| Crystal | Symmetry | System | Method | Remark | C_Q(⁹¹Zr) [MHz] |
|---|---|---|---|---|---|
| monoclinic ZrO2 | P2_1/c | complex of interstitial fluorine and a nitrogen atom occupying an oxygen lattice site (F(i)–N(O)), charge -1, spin 1/2, on the O site with 3 Zr at a mean 2.09 Å, about C1 symmetry, nucleus: Zr with 6 O at 2.08 to 2.32 Å, 1 N at 2.12 Å and 1 F at 2.28 Å, 2.12 Å from the atom with the most spin | PBEsol on HSE06 geometries | this charge is never the stable one; the sign means little, as η is near 1 | 17.9 |